Calculated properties

According to DFT-r2SCAN, As1 F6 K1 in R-3 has a maximum phonon frequency of 734 cm-1, a highest LO phonon frequency at Γ of 734 cm-1, a mean phonon frequency of 317 cm-1, a Debye temperature θD from the average phonon frequency of 608 K, a largest phonon band gap of 138 cm-1 and an energy of zero-point lattice vibrations of 59.0 meV per atom.

At the DFT-r2SCAN level, Na1 Nb1 O6 Sr3 in R-3c shows a maximum phonon frequency of 708 cm-1, a mean phonon frequency of 285 cm-1, a Debye temperature θD from the average phonon frequency of 547 K, a largest phonon band gap of 47 cm-1, an energy of zero-point lattice vibrations of 53.0 meV per atom and a specific heat capacity at constant volume cV (T = 298 K) of 0.482 kJ/(kg K).

According to DFT-r2SCAN, Sr3Ga4O9 in P-1 has a maximum phonon frequency of 768 cm-1, a highest LO phonon frequency at Γ of 768 cm-1, a mean phonon frequency of 332 cm-1, a Debye temperature θD from the average phonon frequency of 637 K, a largest phonon band gap of 25 cm-1 and an energy of zero-point lattice vibrations of 61.7 meV per atom.

According to r²SCAN+U, Ba2 Cu2 Fe1 O6 in R-3m (remark: has imaginary modes; may be too low, without LO-TO splitting) has a maximum phonon frequency of 665 cm-1.

According to DFT-r2SCAN, Bi2 Br1 O4 Yb1 in P4/mmm has a maximum phonon frequency of 589 cm-1, a mean phonon frequency of 252 cm-1, a Debye temperature θD from the average phonon frequency of 484 K, a largest phonon band gap of 0 cm-1, an energy of zero-point lattice vibrations of 46.9 meV per atom and a specific heat capacity at constant volume cV (T = 298 K) of 0.232 kJ/(kg K).

At the DFT-r2SCAN level, La1 Mg2 Ni9 in R-3m shows a maximum phonon frequency of 329 cm-1, a mean phonon frequency of 185 cm-1, a Debye temperature θD from the average phonon frequency of 355 K, a largest phonon band gap of 0 cm-1, an energy of zero-point lattice vibrations of 34.4 meV per atom and a specific heat capacity at constant volume cV (T = 298 K) of 0.389 kJ/(kg K).

At the DFT-r2SCAN level, BaB5O7F3 in Cmc21 shows a maximum phonon frequency of 1499 cm-1, a highest LO phonon frequency at Γ of 1478 cm-1, a mean phonon frequency of 607 cm-1, a Debye temperature θD from the average phonon frequency of 1165 K, a largest phonon band gap of 75 cm-1 and an energy of zero-point lattice vibrations of 112.9 meV per atom.

According to DFT-r2SCAN, Ni2 Sc2 Sn1 in P4/mbm has a maximum phonon frequency of 260 cm-1, a mean phonon frequency of 156 cm-1, a Debye temperature θD from the average phonon frequency of 300 K, a largest phonon band gap of 0 cm-1, an energy of zero-point lattice vibrations of 29.1 meV per atom and a specific heat capacity at constant volume cV (T = 298 K) of 0.363 kJ/(kg K).

At the r²SCAN+U level, double perovskite Ba2NiMoO6 in Fm-3m shows a maximum phonon frequency of 778 cm-1, a mean phonon frequency of 312 cm-1, a Debye temperature θD from the average phonon frequency of 599 K, a largest phonon band gap of 107 cm-1, an energy of zero-point lattice vibrations of 58.1 meV per atom and a specific heat capacity at constant volume cV (T = 298 K) of 0.383 kJ/(kg K).

At the r²SCAN+rVV10 level, Cl1 H2 Lu1 O2 in P21/m shows a maximum phonon frequency of 3714 cm-1, a highest LO phonon frequency at Γ of 3714 cm-1, a mean phonon frequency of 750 cm-1, a Debye temperature θD from the average phonon frequency of 1438 K, a largest phonon band gap of 2775 cm-1 and an energy of zero-point lattice vibrations of 139.4 meV per atom.

According to DFT-r2SCAN, Al2 Be1 S4 in I-42m has a maximum phonon frequency of 586 cm-1, a highest LO phonon frequency at Γ of 586 cm-1, a mean phonon frequency of 319 cm-1, a Debye temperature θD from the average phonon frequency of 611 K, a largest phonon band gap of 38 cm-1 and an energy of zero-point lattice vibrations of 59.2 meV per atom.

According to r²SCAN+rVV10, Rb2 S5 Si2 in C2/c has a maximum phonon frequency of 644 cm-1, a mean phonon frequency of 238 cm-1, a Debye temperature θD from the average phonon frequency of 457 K, a largest phonon band gap of 99 cm-1, an energy of zero-point lattice vibrations of 44.4 meV per atom and a specific heat capacity at constant volume cV (T = 298 K) of 0.500 kJ/(kg K).